First-principles data

Formula, Space group, Functional, Result
CuUSn2S5, Cmc21, r²SCAN+rVV10, mean Bader effective charge Q_B of Cu 0.53 e; mean Bader effective charge Q_B of U 2.11 e; mean Bader effective charge Q_B of Sn 1.07 e; mean Bader effective charge Q_B of S -0.96 e
Sr2OTe, Cmcm, HSE06, calculated direct gap E_g^dir 2.40 eV; calculated SOC-corrected band gap 2.31 eV; calculated minimum vertical band gap in the presence of SOC 2.31 eV